Simulation summary

PdSi (space group Pnma), Pd-Si divacancy
functional: DFT (PBEsol)
remark: the same calculation in r2SCAN missed its lab check on diffusion in compounds
effective formation energy (stoichiometric crystal at 300 °C): 1.79 eV

orthorhombic Zr-Al compound ZrAl (space group Cmcm, No. 63), Zr self-interstitial (Zrᵢ)
functional: RPBE
remark: not checked against measurements; its lowest form is Zr on Al's site plus Al interstitial
effective formation energy (stoichiometric crystal at 300 °C): 3.31 eV
binding energy (positive if they attract) (Zr on Al's site and Al interstitial): 0.41 eV

silicon adatom on a (0001)-oriented, Si/Ti-terminated surface of Mn₅Si₃-structure Ti₅Si₃, non-reconstructed surface, lowest-γ termination
functional: DFT (PBEsol)
remark: not checked against measurements; uses lower magnetic states in which it wasn't relaxed
effective formation energy (against the bulk, stoichiometric crystal at 300 °C): 1.18 eV

the Ta adatom on Si-terminated C40 TaSi2(10-10), top atoms shifted to the lowest form found in the cut's own cell
functional: DFT (PBEsol)
remark: not checked against measurements; its lowest form is Ta on Si's site plus Si adatom; this form of the face wouldn't be stable in equilibrium
effective formation energy (against the bulk, stoichiometric crystal at 300 °C): 1.55 eV

the Si vacancy on Si/Zr-terminated CrB-type ZrSi(111), ideal cut, lowest-energy termination
functional: r2SCAN meta-GGA
remark: not checked against measurements; uses lower magnetic states in which it wasn't relaxed
effective formation energy (against the bulk, stoichiometric crystal at 300 °C): 2.13 eV

cubic Al-Sc compound Al₂Sc (space group Fd-3m, No. 227), missing Al atom (v_Al)
functional: DFT (PBEsol)
remark: the same calculation in r2SCAN missed its lab check on diffusion in compounds
effective formation energy (stoichiometric crystal at 300 °C): 1.51 eV

Ni adatom on the Ni/Si-terminated L1_2 Ni₃Si(111) surface, bulk-truncated surface
functional: RPBE
remark: not checked against measurements; uses lower magnetic states in which it wasn't relaxed
effective formation energy (against the bulk, stoichiometric crystal at 300 °C): 1.02 eV

tetragonal molybdenum silicide (Mo₅Si₃) (space group I4/mcm, No. 140), Mo_Si-V_Si pair
functional: r2SCAN meta-GGA
remark: this method missed its lab check on diffusion in compounds
effective formation energy (stoichiometric crystal at 300 °C): 2.59 eV

silicon vacancy defect on the (10-12) surface (Si termination) of C40-structured NbSi₂, non-reconstructed surface, lowest-γ termination
functional: DFT (PBEsol)
remark: not checked against measurements; this ideal face wouldn't be stable in equilibrium
effective formation energy (against the bulk, stoichiometric crystal at 300 °C): 0.79 eV

Si atom adsorbed on the Si termination of MnP-type IrSi(011), non-reconstructed surface, lowest-γ termination
functional: r2SCAN meta-GGA
remark: not checked against measurements; the perfect crystal would probably distort at 0 K; the crystal distorts easily, so it may depend on the cell; may not be converged with the cell's size
effective formation energy (against the bulk, stoichiometric crystal at 300 °C): 0.85 eV

the Al adatom on Al-terminated Os2Al3-type Ru2Al3(001), ideal cut, lowest-energy termination
functional: r2SCAN meta-GGA
remark: not checked against measurements; uses lower magnetic states in which it wasn't relaxed
effective formation energy (against the bulk, stoichiometric crystal at 300 °C): 2.07 eV

orthorhombic titanium silicide (TiSi₂) (space group Cmcm, No. 63), paired Ti and Si vacancies
functional: RPBE
remark: the same calculation in r2SCAN missed its lab check on diffusion in compounds
effective formation energy (stoichiometric crystal at 300 °C): 1.81 eV

the Li adatom on Al/Li-terminated L12 Al3Li(110), top atoms shifted to the lowest form found in the cut's own cell
functional: DFT (PBEsol)
remark: not checked against measurements; this form of the face wouldn't be stable in equilibrium
effective formation energy (against the bulk, stoichiometric crystal at 300 °C): -0.12 eV

surface Si vacancy on Si-terminated RuSi(111) (CsCl structure), non-reconstructed surface, lowest-γ termination
functional: DFT (PBEsol)
remark: not checked against measurements; this ideal face wouldn't be stable in equilibrium
effective formation energy (against the bulk, stoichiometric crystal at 300 °C): 1.64 eV

Si adatom on Si-terminated fluorite NiSi2(111), non-reconstructed surface, lowest-γ termination
functional: r2SCAN meta-GGA
remark: not checked against measurements; which defect holds an off-stoichiometry is unsure; this ideal face wouldn't be stable in equilibrium
effective formation energy (against the bulk, stoichiometric crystal at 300 °C): -0.43 eV

orthorhombic ruthenium silicide (Ru₂Si) (space group Pnma, No. 62), Ru_Si-V_Si pair
functional: DFT (PBEsol)
remark: the same calculation in r2SCAN missed its lab check on diffusion in compounds; its lowest form is Ru vacancy plus 2 × Ru on Si's site
effective formation energy (stoichiometric crystal at 300 °C): 3.28 eV

the Al adatom on Al/Y-terminated D019 Al3Y(0001), ideal cut
functional: DFT (PBEsol)
remark: not checked against measurements; this ideal face wouldn't be stable in equilibrium
effective formation energy (against the bulk, stoichiometric crystal at 300 °C): -0.38 eV

orthorhombic rhodium silicide (Rh₂Si) (space group Pnma, No. 62), Si_Rh-V_Rh pair
functional: RPBE
remark: the same calculation in r2SCAN missed its lab check on diffusion in compounds
effective formation energy (stoichiometric crystal at 300 °C): 3.59 eV

tetragonal Re-Al compound Re₂Al (space group I4/mmm, No. 139), Al self-interstitial (Alᵢ)
functional: DFT (PBEsol)
remark: not checked against measurements
effective formation energy (stoichiometric crystal at 300 °C): 7.42 eV

Mo adatom on Mo/Si-terminated A15 Mo3Si(100), non-reconstructed surface, lowest-γ termination
functional: RPBE
remark: not checked against measurements
effective formation energy (against the bulk, stoichiometric crystal at 300 °C): 1.28 eV

Mo vacancy on Al/Mo-terminated A15 Mo3Al(211), non-reconstructed surface, lowest-γ termination
functional: RPBE
remark: not checked against measurements; this ideal face wouldn't be stable in equilibrium
effective formation energy (against the bulk, stoichiometric crystal at 300 °C): 0.31 eV

V_Ru on RuAl(100) (CsCl prototype, Al termination), non-reconstructed surface, lowest-γ termination
functional: r2SCAN meta-GGA
remark: not checked against measurements; uses lower magnetic states in which it wasn't relaxed
effective formation energy (against the bulk, stoichiometric crystal at 300 °C): 1.60 eV

cubic Ni-Al compound NiAl (space group Pm-3m, No. 221), missing Al atom (v_Al)
functional: DFT (PBEsol)
remark: the same calculation in r2SCAN missed its lab check on diffusion in compounds; its lowest form is Ni vacancy plus Ni on Al's site
effective formation energy (stoichiometric crystal at 300 °C): 1.26 eV

Lu_ad on Si-terminated LuSi(110) (CrB prototype), non-reconstructed surface, lowest-γ termination
functional: RPBE
remark: not checked against measurements; uses lower magnetic states in which it wasn't relaxed
effective formation energy (against the bulk, stoichiometric crystal at 300 °C): 0.29 eV